crystal & space group & case & method & remark & result \\
\hline
rutile TiO2 & P42/mnm & Os on Ti's site, charge +3, spin 1/2, about D2h symmetry, nucleus: Ti with 6 O at 1.91 to 2.09 Å, 3.64 Å from the atom with the most spin, mean of 4 alike & r2SCAN on HSE06 geometries & not checked against measurements; the sign means little, as η is near 1 & e²qQ/h of ⁴⁷Ti -22.8 MHz \\
Sc(MeCp)3 adsorbed on Al/Sc-terminated Al3Sc(111) precovered with 2.5 CH3CH(CH2)CH3 per nm² & - & 2.03 nm² cell & rev-vdW-DF2 & this method missed its lab check on clean surfaces & adsorption energy E_ads (negative = bound) -1.61 eV; adsorption energy relative to that on the clean surface (positive = destabilized) 0.02 eV \\
BN & No. 216 & N PKA, bonded to 4 B, 184-atom cell at 0 K, kicked about 3° off [-1-1-1], 3° from pointing at a bonded neighbour, on a line that passes 0.1 Å from the B atom 1.6 Å ahead, one trajectory after a recoil of 97.2 eV & r2SCAN molecular dynamics & - & distance of the primary knock-on atom (PKA) from its initial position at 25.89 fs 0.71 Å; distance of the primary knock-on atom (PKA) from its initial position at 38.9 fs 0.53 Å; distance of the primary knock-on atom (PKA) from its initial position at 58.43 fs 0.33 Å; distance of the primary knock-on atom (PKA) from its initial position at 86.86 fs 0.27 Å; distance of the primary knock-on atom (PKA) from its initial position at 129.97 fs 0.07 Å; distance of the primary knock-on atom (PKA) from its initial position at 196.2 fs 0.12 Å \\
amorphous ternary oxide containing indium and zinc in a mole ratio of 2 to 1 & - & In atom (neighbours O at 2.11, 2.20, 2.20 and 2.23 Å; H at 1.80 Å; nearest metal In at 3.14 Å; 1.8 Å from the defect) at an O vacancy holding one H (charge +1; as H on metal; the missing O was bonded to 3 In and 1 Zn; nearest metals In at 2.3 Å, In at 2.4 Å, In at 2.4 Å, Zn at 2.7 Å and In at 2.9 Å) & HSE06 on r2SCAN geometries & such values missed their lab check, which had only other elements; a learned potential made the glass; the structure isn't a minimum in HSE06; includes a lasting rearrangement of the glass & ¹¹⁵In nuclear quadrupole coupling constant (C_Q) -242 MHz; η (EFG) 0.29 \\
2H-MoSe2:P (P63/mmc, [P] = 5.0×10²⁰ cm⁻³, 1.56% of Se sites) & - & bulk layered crystal, periodic array of neutral dopants, at the undoped r2SCAN+rVV10 lattice, no spin-orbit coupling & TASK on r2SCAN+rVV10 geometries & not checked against measurements & ΔE_VBM (doped − undoped, lowest sublevel, minority spin) -0.518 eV; VBM spectral weight in the lowest of its split levels (minority spin) 10 %; doping-induced valence-band-edge shift ΔE_v for the second-lowest split component (minority spin) 0.099 eV; spectral weight of the second-lowest minority-spin level derived from the valence-band edge 90 % \\
gaseous IrCl(PF3)2 & - & name: chlorobis(trifluorophosphine)iridium & binary-encounter-Bethe (BEB) theory on G0W0 levels//ωB97X-D3(BJ) & not checked against measurements & electron-impact ionisation rate coefficient for Maxwellian electrons at kT = 2 eV 4.6e-16 m³/s; electron-impact ionisation rate coefficient for Maxwellian electrons at kT = 3 eV 3.6e-15 m³/s; electron-impact ionisation rate coefficient for Maxwellian electrons at kT = 5 eV 2.3e-14 m³/s; electron-impact ionisation rate coefficient for Maxwellian electrons at kT = 10 eV 1.3e-13 m³/s \\
amorphous HfO2 surface with 6.7 OH groups per nm² & - & band of the O-H stretch of hydrogen-bonded OH bonded to two Hf (the higher in wavenumber of 2 such; one mode per cell) at the reacting site after the step O-HfCl3* + H2O → O-HfCl2(OH)* + HCl (earlier: HfCl4 binds at O-H and loses Cl as HCl), 1.2 nm² cell & r2SCAN+rVV10 & one small patch, and a learned potential made the glass; the product may have lower forms & average length of the stretching bonds 0.973 Å; k_∥ (Cartesian, interatomic, along the bond) 44.2 eV/Å²; d(H···O) 2.05 Å \\
a free-standing (010) film of 6 cation layers cut from polar orthorhombic (Pca21) Hf0.5Zr0.5O2 & - & polar axis c, Hf and Zr in alternate planes, 2×1 cell, bare, doped with 2 La for Hf and 1 O vacancy per 53 Å² cell, dopants in the middle layers & r2SCAN+rVV10 & not checked against measurements; the doped film is only metastable & La solution energy with hexagonal La2O3 as reactant and monoclinic HfO2 as product 0.080 eV per La; magnitude of the doping-induced change in the vacuum-level step 0.67 eV \\
porous organosilicate glass (SiCOH) with a CH3:Si ratio of 2:3 (Si27C18O45H54 model) & - & reaction Si-CH3 + HBr → Si-Br + CH4 of one molecule with one Si-CH3 bond, at one 1.84 Å bond picked for a low transition state, with the attacked Si bonded to 3 O and 1 C, and the leaving C to 3 H and 1 Si at angles of 111°, 111° and 111° to the bond & PBE0-D3(BJ) on r2SCAN+rVV10 geometries & the same calculation in r2SCAN+rVV10 missed its lab check on reaction energies; the glass is a bond-switching model & energy of reaction (referenced to the free gas and pristine glass, with the byproduct desorbed to the gas phase, negative when favorable) -1.01 eV \\
theta-Al2O3 & C2/m & F on O's site next to F on O's site, charge +1, spin 1/2, on the O site with 3 Al at a mean 1.83 Å and the O site with 3 Al at a mean 1.79 Å, about C1 symmetry, nucleus: O with 3 Al at 1.75 to 1.86 Å, 3.39 Å from the atom with the most spin & HSE06 & this charge is never the stable one & isotropic ¹⁷O hyperfine constant A_iso -67.8 MHz; electron–nuclear dipolar coupling constant T for ¹⁷O (A∥ = A_iso + 2T) -6.69 MHz; ¹⁷O NQCC 3.07 MHz; quadrupole asymmetry parameter 0.12; net unpaired spin inside the atomic Voronoi polyhedron 0.056 electrons; atomic s spin population ρ_s (PAW sphere) 0.007 electrons \\
β-phase Si3N4 (0001) surface with areal densities of 6.0 NH2/nm² and 6.0 NH/nm² & - & band of the rock of CH3 bonded to C (mixed with the Mo-N stretch of N bonded to C and Mo; the highest in wavenumber of 4 such; one mode per cell) at the reacting site after the step N-H* + Mo(NtBu)2(NMe2)2 → N-Mo(NtBu)2(NMe2)* + HNMe2, 1.5 nm² cell & rev-vdW-DF2 & such values missed their lab check in r2SCAN+rVV10; the product may have lower forms & vibrational frequency in the harmonic approximation 1140 cm^-1 \\
indium phosphide InP & No. 216 & substitutional Al on the In site at the P-core 30° Shockley partial, Burgers vector 1/6⟨112⟩, line along ⟨110⟩, glide plane (111), core structure: glide set, with its core atoms paired along the line, one defect per 16.7 Å of line & r²SCAN & this method missed its lab check in Si & defect–dislocation interaction energy, attraction counted as positive, Fermi energy 0.49 eV above the valence band edge 0.15 eV; defect–dislocation interaction energy, attraction counted as positive, Fermi energy 0.99 eV above the valence band edge 0.15 eV \\
aqueous reaction H3PO4 + Sc(OH)2(NHScF2(H2O))(H2O) → ScF2(OP(O)(OH)2)(H2O) + Sc(OH)2(NH2)(H2O) & - & undissociated molecules at 1 mol/L in pure water, no explicit solvent & r2SCAN-D4/SMD//B3LYP-D4 & checked against only a few measurements & free-energy change ΔG from reactants to products at 25 °C -93.0 kJ mol⁻¹ \\
A-La2O3 & - & lanthanum-site carbon, net spin 1 μB at charge -2 and 2 μB at charge -3, in a metastable form at charge -2 & HSE06 & one charge is never the lowest (negative U); the same atoms are lower as another defect; the carrier changes its orbital on the way; one vibration describes it poorly; the host also self-traps holes; such barriers missed their lab check, and real ones can be far lower & Marcus barrier for hole capture in charge state -3 0.99 eV \\
5-coordinate surface site on α-AlF3(01-12) & - & ligand transfer F* + Al(C2H5)3 → C2H5* + AlF(C2H5)2, which hands C2H5 to a top Al atom (originally bonded to 5 F), 1.92 nm² cell & r2SCAN+rVV10 & this method missed its lab check on barriers; a higher saddle may lie on the way; a lower path may exist & activation energy E_a, referenced to the adsorbed state 0.86 eV; E_TS relative to the separated reactants -1.46 eV; E_TS − E_intermediate for the reverse step 0.13 eV \\
4H-SiC & P63mc & F on C's site next to Sc on Si's site, 4H polytype, charge +1, spin 1/2, on the hexagonal site of C and the quasi-cubic site of Si, about Cs symmetry & HSE06 & - & total spin population on the C atoms 0.23 electrons; total spin population on the F atoms 0.11 electrons; total spin population on the Sc atoms 0.10 electrons; total spin population on the Si atoms 0.56 electrons \\